We ran AM05 on a Zn$_\text{Sn}$ center in SnZr$_{5}$Sb$_{2}$ (C2/c) (1-in-4 replacement) (remark: doubtful: it includes the strain energy of another functional's geometry) and found that its ΔE$_{sub}$ is 0.06 eV.
When the LiNa$_{2}$PSe$_{4}$ (100) surface (I$\bar{4}$) (3.6 Å thick) is calculated with AM05, the E$_{vac}$ − E$_{CBM}$ is 2.89 eV.
When the SnIn$_{2}$ZnSr (100) surface (I4mm) (4.7 Å thick) is calculated with DFT (PBEsol), the electron work function is 3.99 eV.
When a Te$_\text{Se}$ center (site 1 of 4) in GeBi$_{4}$Se$_{7}$ (P$\bar{3}$m1) (1-in-21 replacement) is calculated with rev-vdW-DF2, the ΔE$_{sub}$ is 0.56 eV.
We ran r2SCAN+SOC on Al$_{4}$AgTi$_{3}$ (P2/m) and found that its E$_{f}$ is -0.33 eV per atom.
When the ZnCo$_{3}$ (11$\bar{2}$0) surface (P$\bar{6}$m2) (6.3 Å thick) is calculated with HSE06 hybrid DFT, the computed E$_{gap}$ is 0.00 eV.
We ran HSE06 hybrid DFT on a Ru$_\text{Cu}$ center in stannite SnHgCu$_{2}$Se$_{4}$ (I$\bar{4}$2m) (1-in-8 replacement) (remark: doubtful: it includes the strain energy of another functional's geometry) and found that its ΔE$_{sub}$ is 2.75 eV.
When the MoScC$_{2}$ (11$\bar{2}$0) surface (P6$_{3}$/mmc) (7.8 Å thick) is calculated with r2SCAN meta-GGA, the electron work function is 3.64 eV.
We ran PBEsol+DMFT on a P$_\text{O}$ center (next to 1 Mg and 2 Mo) in wolframite-type MoMgO$_{4}$ (6.25% P-doped) and found that its largest long-lived d-shell local moment in the paramagnetic state is 0.873 μB and its largest unscreened (instantaneous) d-shell local moment is 1.661 μB.
We ran HSE06 hybrid DFT on a Pb$_\text{In}$ center in InAu$_{2}$Mg$_{3}$ (Pmc2$_{1}$) (1-in-4 replacement) and found that its mean density of states in a window of roughly ±0.4 eV centred on E$_{F}$ is 0.252 states/eV per atom.
When a neutral Al vacancy in Sr2Au2Al (C2/m) (30-atom cell) is calculated with DFT (PBEsol), the mean density of states in a window of roughly ±0.4 eV centred on E$_{F}$ is 0.615 states/eV per atom.
When ZrAg$_{3}$KSe$_{2}$S$_{2}$ (Cmm2) is calculated with r2SCAN meta-GGA, the crystal density is 4.465 g/cm^3, the mean nearest-neighbour distance is 2.570 angstrom, the lattice parameter along the a axis is 8.384 angstrom, the b lattice parameter is 9.558 angstrom, the unit cell dimension c is 6.274 angstrom and the average nearest-neighbor distance around Se (CN = 5) is 2.799 angstrom.